{"compound": "tetragonal Ga2SiTe", "space_group": "I-42d", "system": "gap: HSE06, wavelength: 248, period: 100, width: 30, height: 150", "method": "an index that was given by hand", "remark": "with an index that was given by hand", "wire-grid extinction ratio (ER) at λ = 248 nm [dB]": 29.1, "wire-grid polarizer transmittance at 248 nm [%]": 53, "n_film(248 nm)": 1.81, "film k at 248 nm": 3.04}
{"compound": "GdPt2O4", "space_group": "I41/a", "method": "Meep, on r²SCAN", "wire-grid extinction ratio (ER) at λ = 248 nm [dB]": 15.4, "wire-grid polarizer transmittance at 248 nm [%]": 55}
{"compound": "Sr3FeWO7", "space_group": "I4mm", "method": "Meep, on r²SCAN+U with the gap of HSE06", "wire-grid extinction ratio (ER) at λ = 248 nm [dB]": 20.5, "wire-grid polarizer transmittance at 248 nm [%]": 52}
{"compound": "Ca3IrO6", "space_group": "R-3", "method": "Meep, on r²SCAN with the gap of HSE06", "wire-grid extinction ratio (ER) at λ = 248 nm [dB]": 0.4, "wire-grid polarizer transmittance at 248 nm [%]": 95}
{"compound": "NbN", "space_group": "Fm-3m", "method": "Meep, on r²SCAN", "wire-grid extinction ratio (ER) at λ = 248 nm [dB]": 21.5, "wire-grid polarizer transmittance at 248 nm [%]": 48}
{"compound": "tetragonal La2IrO6", "space_group": "P42/mnm", "method": "Meep, on r²SCAN with the gap of HSE06", "wire-grid extinction ratio (ER) at λ = 248 nm [dB]": 2.2, "wire-grid polarizer transmittance at 248 nm [%]": 88}
{"compound": "cubic Pb3Bi", "space_group": "Pm-3m", "method": "Meep, on r²SCAN", "wire-grid extinction ratio (ER) at λ = 248 nm [dB]": 18.2, "wire-grid polarizer transmittance at 248 nm [%]": 60}
{"compound": "tetragonal ScPt6Sn", "space_group": "P4/mmm", "method": "Meep, on r²SCAN", "wire-grid extinction ratio (ER) at λ = 248 nm [dB]": 27.1, "wire-grid polarizer transmittance at 248 nm [%]": 47}
{"compound": "orthorhombic Sc3CrC4", "space_group": "Immm", "method": "Meep, on r²SCAN+rVV10", "wire-grid extinction ratio (ER) at λ = 248 nm [dB]": 34.7, "wire-grid polarizer transmittance at 248 nm [%]": 44}
{"compound": "Ra8Bi10O27", "space_group": "R-3", "method": "Meep, on r²SCAN", "wire-grid extinction ratio (ER) at λ = 248 nm [dB]": 16.3, "wire-grid polarizer transmittance at 248 nm [%]": 51}
{"compound": "Heusler Rh2MnSn", "space_group": "Fm-3m", "method": "Meep, on r²SCAN", "wire-grid extinction ratio (ER) at λ = 248 nm [dB]": 29.2, "wire-grid polarizer transmittance at 248 nm [%]": 46}
{"compound": "Sr3FeMoO7", "space_group": "I4mm", "method": "Meep, on r²SCAN+U with the gap of HSE06", "wire-grid extinction ratio (ER) at λ = 248 nm [dB]": 18.1, "wire-grid polarizer transmittance at 248 nm [%]": 49}
{"compound": "Ru2Zn3Sn2", "space_group": "Pnma", "method": "Meep, on r²SCAN+rVV10", "wire-grid extinction ratio (ER) at λ = 248 nm [dB]": 35.2, "wire-grid polarizer transmittance at 248 nm [%]": 47}
{"compound": "monoclinic LiMn3O6", "space_group": "C2/m", "method": "Meep, on r²SCAN with the gap of HSE06", "wire-grid extinction ratio (ER) at λ = 248 nm [dB]": 24.2, "wire-grid polarizer transmittance at 248 nm [%]": 43}
{"compound": "cubic HfRu3B", "space_group": "Pm-3m", "method": "Meep, on r²SCAN", "wire-grid extinction ratio (ER) at λ = 248 nm [dB]": 31.0, "wire-grid polarizer transmittance at 248 nm [%]": 52}
{"compound": "L10 CoPt", "space_group": "P4/mmm", "method": "Meep, on r²SCAN", "wire-grid extinction ratio (ER) at λ = 248 nm [dB]": 22.1, "wire-grid polarizer transmittance at 248 nm [%]": 47}
{"compound": "monoclinic Ni2V4O9", "space_group": "Cc", "method": "Meep, on r²SCAN+U with the gap of HSE06", "wire-grid extinction ratio (ER) at λ = 248 nm [dB]": 20.8, "wire-grid polarizer transmittance at 248 nm [%]": 53}
{"compound": "tetragonal lithium gadolinium molybdate (LiGdMo2O8)", "space_group": "I-4", "method": "Meep, on r²SCAN+U with the gap of HSE06", "wire-grid extinction ratio (ER) at λ = 248 nm [dB]": 5.3, "wire-grid polarizer transmittance at 248 nm [%]": 81}
{"compound": "Mn2Al", "space_group": "I4/mmm", "method": "Meep, on r²SCAN", "wire-grid extinction ratio (ER) at λ = 248 nm [dB]": 25.1, "wire-grid polarizer transmittance at 248 nm [%]": 46}
{"compound": "tetragonal CaTl2Bi", "space_group": "P4/mmm", "method": "Meep, on r²SCAN+rVV10", "wire-grid extinction ratio (ER) at λ = 248 nm [dB]": 19.6, "wire-grid polarizer transmittance at 248 nm [%]": 44}
{"compound": "tetragonal VIr2", "space_group": "I41/amd", "method": "Meep, on r²SCAN", "wire-grid extinction ratio (ER) at λ = 248 nm [dB]": 28.0, "wire-grid polarizer transmittance at 248 nm [%]": 58}
{"compound": "orthorhombic MgAu4In", "space_group": "Cmmm", "method": "Meep, on r²SCAN", "wire-grid extinction ratio (ER) at λ = 248 nm [dB]": 15.5, "wire-grid polarizer transmittance at 248 nm [%]": 40}
{"compound": "B20 manganese monosilicide", "space_group": "P213", "system": "gap: HSE06, wavelength: 248, period: 100, width: 30, height: 150", "method": "Meep, on r²SCAN", "wire-grid extinction ratio (ER) at λ = 248 nm [dB]": 45.1, "wire-grid polarizer transmittance at 248 nm [%]": 38}
{"compound": "monoclinic Na3CuFe2O6", "space_group": "C2/m", "method": "Meep, on r²SCAN+U with the gap of HSE06", "wire-grid extinction ratio (ER) at λ = 248 nm [dB]": 11.4, "wire-grid polarizer transmittance at 248 nm [%]": 60}
{"compound": "SrHg2Sn2", "space_group": "C2/m", "method": "Meep, on r²SCAN+rVV10", "wire-grid extinction ratio (ER) at λ = 248 nm [dB]": 17.4, "wire-grid polarizer transmittance at 248 nm [%]": 46}
{"compound": "rhombohedral Mn2Pd4AlSn", "space_group": "R-3m", "method": "Meep, on r²SCAN", "wire-grid extinction ratio (ER) at λ = 248 nm [dB]": 28.0, "wire-grid polarizer transmittance at 248 nm [%]": 45}
{"compound": "tetragonal Cu3Ag2", "space_group": "P4/nmm", "method": "Meep, on r²SCAN", "wire-grid extinction ratio (ER) at λ = 248 nm [dB]": 16.7, "wire-grid polarizer transmittance at 248 nm [%]": 41}
{"compound": "rhombohedral Ag6VF12", "space_group": "R-3", "method": "Meep, on r²SCAN", "wire-grid extinction ratio (ER) at λ = 248 nm [dB]": 5.8, "wire-grid polarizer transmittance at 248 nm [%]": 63}
{"compound": "CdI2-type SiS2", "space_group": "P-3m1", "system": "gap: HSE06, wavelength: 248, period: 100, width: 30, height: 150", "method": "an index that was given by hand", "remark": "with an index that was given by hand", "wire-grid extinction ratio (ER) at λ = 248 nm [dB]": 22.4, "wire-grid polarizer transmittance at 248 nm [%]": 29, "n_film(248 nm)": 3.54, "film k at 248 nm": 0.78}
{"compound": "monoclinic Ni3ZnB2", "space_group": "C2/m", "method": "Meep, on r²SCAN", "wire-grid extinction ratio (ER) at λ = 248 nm [dB]": 31.8, "wire-grid polarizer transmittance at 248 nm [%]": 44}
{"compound": "K2Li2Te5", "space_group": "Cmcm", "system": "gap: own, wavelength: 248, period: 100, width: 30, height: 150", "method": "Meep, on r²SCAN+rVV10", "wire-grid extinction ratio (ER) at λ = 248 nm [dB]": 34.9, "wire-grid polarizer transmittance at 248 nm [%]": 44}
{"compound": "hexagonal Zr6FeGa2", "space_group": "P-62m", "method": "Meep, on r²SCAN", "wire-grid extinction ratio (ER) at λ = 248 nm [dB]": 29.7, "wire-grid polarizer transmittance at 248 nm [%]": 48}